1. MgHfBi(0 0 1) slab (I4/mmm): r²SCAN workfunction 3.4 eV
2. ZrCoCu(1 2 1) slab (Imma): r²SCAN workfunction 4.0 eV
3. NbCoB2(0 0 1) slab (Pnma), no spin: PBEsol workfunction 4.8 eV
4. Ta2NbC2(01-18) slab (R-3m): PBEsol workfunction 3.7 eV
5. LaNi4B(10-11) slab (P6/mmm), no spin: r2SCAN+rVV10 workfunction 3.5 eV
6. Zr3SiO(1 3 0) slab (Cmcm): r2SCAN+rVV10 workfunction 3.7 eV
7. DyMnOs (Imma), (001) surface: r²SCAN workfunction 3.5 eV
8. BiSc6Te5 (C2/m), (10-1) surface: r2SCAN+rVV10 workfunction 3.2 eV
9. NbPd2Pt (I4/mmm), (116) surface: r²SCAN workfunction 4.5 eV
10. TiNi6Ge(1 1 0) slab (Fm-3m), no spin: r²SCAN workfunction 4.2 eV
11. Nb3Te2(0 0 1) slab (I4/mmm): vdW-DF3-opt2 workfunction 4.1 eV
12. Tc3Mn4Ga2(0 1 -1) slab (P-1): r²SCAN workfunction 3.7 eV
13. Cu2InTe3(0 1 0) slab (Cc): r2SCAN+rVV10 workfunction 5.3 eV
14. Mn2Ni(0 0 1) slab (Pnma): r²SCAN workfunction 3.6 eV
15. SrRhBi2 (P4/nmm), (101) surface: r2SCAN+rVV10 workfunction 4.0 eV
16. NbCoRu(2 1 1) slab (Imma): r²SCAN workfunction 4.5 eV